Computed values

Task: estimate the r2SCAN+rVV10 with HSE06 band edges result for the NaI (100) (Fm3̄m)/TlSbTe₂ (101̄4) (R3̄m) interface.
Answer: VBO (NaI relative to TlSbTe₂) -1.90 eV and CBO (NaI relative to TlSbTe₂) 2.46 eV